r2SCAN+rVV10//rev-vdW-DF2 run on Al(CH3)2Cl adsorbed on aluminum-terminated RuAl(100) with a precoverage of 3.1 cyclopentadienyl per nm², in-plane cell area 1.61 nm² (remark: the same calculation in rev-vdW-DF2 missed its lab check on clean surfaces) finished: adsorption energy E_ads (negative = bound) = -1.00 eV
optB88-vdW//rev-vdW-DF2 run on cyclo[C(CH3)(SiH3)CHCHCHCH] adsorbed on Si-terminated ZrSi2(021) (axes c < a < b) (remark: the same calculation in rev-vdW-DF2 missed its lab check) finished: adsorption energy E_ads (negative = bound) = -1.18 eV, formation energy relative to CH4(g), SiH4(g) and H2(g) = 5.40 eV
optB88-vdW//rev-vdW-DF2 run on HCHO adsorbed on Rh(111) precovered with 1.9 (MeCp) per nm², 1.57 nm² cell (remark: the same calculation in rev-vdW-DF2 missed its lab check on clean surfaces) finished: adsorption energy E_ads (negative = bound) = -1.11 eV
rev-vdW-DF2 run on TaI5 adsorbate on the Al termination of Al3Ta(110) with an existing CH3 adlayer (7.2 CH3 nm⁻²), in-plane cell area 1.4 nm² (remark: this method missed its lab check on clean surfaces; the layer has a lower arrangement that the search missed) finished: adsorption energy E_ads (negative = bound) = -0.58 eV
optB88-vdW//rev-vdW-DF2 run on SiH2F2(ads) on HfSi(210) (Si-term., b < c < a) (remark: the same calculation in rev-vdW-DF2 missed its lab check; some starts fell apart, so it may be short-lived) finished: adsorption energy E_ads (negative = bound) = -1.30 eV, formation energy relative to HF(g), SiH4(g) and H2(g) = -3.89 eV
ωB97M-V//r2SCAN+rVV10 run on hexafluorobutadiene adsorbed on chlorinated rutile TiO2(110), with 2.6 terminal Cl and 2.6 bridging Cl per nm², molecular adsorbate, areal density 0.87 nm⁻² (remark: not checked against measurements; depends on the slab's thickness) finished: adsorption energy (negative if bound) = -1.11 eV
HSE06-D3//r2SCAN+rVV10 run on aniline adsorbed on fluorinated bixbyite In2O3(111), with 10.1 F per nm², coverage 0.56 per nm², intact (remark: not checked against measurements; one of several forms of this termination; a bond of the surface opens) finished: adsorption energy (negative if bound) = -1.81 eV
optB88-vdW//rev-vdW-DF2 run on RuCl2(CO)3 on B-precovered Ru(0001) (23.6 B/nm²), in-plane cell area 1.02 nm² (remark: the same calculation in rev-vdW-DF2 missed its lab check on clean surfaces; the surface itself rearranges; the layer has a lower arrangement that the search missed; the search may have missed a lower arrangement of the layer) finished: adsorption energy E_ads (negative = bound) = -2.61 eV
r2SCAN+rVV10 run on Sn(NMe2)4 adsorbed on fluorinated rutile SnO2(110), with 4.7 terminal F and 4.7 bridging F per nm², molecular adsorbate, areal density 0.78 nm⁻² (remark: not checked against measurements; the gap nearly closes, so it's sensitive to the cell and method; depends on the slab's thickness; at best metastable, as a reacted form is lower in r2SCAN+rVV10) finished: adsorption energy (negative if bound) = -1.97 eV
rev-vdW-DF2 run on MoO2Cl2 adsorbed on Si-terminated tetragonal MoSi2(112) precovered with 7.3 H per nm², 1.24 nm² cell (remark: this method missed its lab check on clean surfaces; the surface itself rearranges; the layer rearranges into a higher form than its reference, and a lower one may exist; an adsorbed state may be short-lived; it may split as it lands) finished: adsorption energy E_ads (negative = bound) = -2.93 eV, ΔE_ads relative to the clean surface (positive = weaker adsorption) = 0.03 eV
ωB97M-V//r2SCAN+rVV10 run on acetylacetone (enol) adsorbed on bare diamond(100), with symmetric dimers (2×1), molecular adsorbate, areal density 0.99 nm⁻² (remark: the same calculation in r2SCAN+rVV10 missed its lab check; at best metastable, as a reacted form is lower in r2SCAN+rVV10) finished: adsorption energy (negative if bound) = -5.75 eV
HSE06-D3//r2SCAN+rVV10 run on acetic acid adsorbed on bare Si(111), with adatoms and rest atoms (2×2), coverage 0.65 per nm², intact (remark: the same calculation in r2SCAN+rVV10 missed its lab check; at best metastable, as a reacted form is lower in r2SCAN+rVV10; a bond of the surface opens) finished: adsorption energy (negative if bound) = -1.10 eV
rev-vdW-DF2 run on atomic Cl adsorbed on Si-terminated TaSi2(10-12) precovered with 15.7 F per nm², 1.53 nm² cell (remark: this method missed its lab check on clean surfaces; the surface itself rearranges; the layer rearranges into a lower form than its reference; the search may have missed a lower arrangement of the layer; may include a further rebuilding of the surface) finished: adsorption energy E_ads (negative = bound) = -2.61 eV, ΔE_ads relative to the clean surface (positive = weaker adsorption) = 1.02 eV
RPBE//rev-vdW-DF2 run on Ti(N(CH3)2)2Cl2 adsorbed on Si-terminated C54-TiSi2(111) precovered with 17.6 Ti per nm², in-plane cell area 1.36 nm² (remark: the same calculation in rev-vdW-DF2 missed its lab check on clean surfaces; the program warned about an electronic state; an adsorbed state may be short-lived; it may split as it lands) finished: adsorption energy E_ads (negative = bound) = -2.27 eV, ΔE_ads relative to the clean surface (positive = weaker adsorption) = -2.45 eV
r2SCAN+rVV10 run on SiH(NMe2)3 adsorbed on hydroxylated wurtzite ZnO(0001), with 5.6 bridging OH per nm², coverage 0.92 per nm², intact (remark: not checked against measurements; the slab has an unscreened polarization field; a bond of the surface opens) finished: adsorption energy (negative if bound) = -1.77 eV
RPBE//rev-vdW-DF2 run on cyclo[CH2CH2CH2CHCH] adsorbed on Pt(111) (remark: the same calculation in rev-vdW-DF2 missed its lab check) finished: adsorption energy E_ads (negative = bound) = -0.38 eV, formation energy referenced to gas-phase CH4 and H2 = 4.99 eV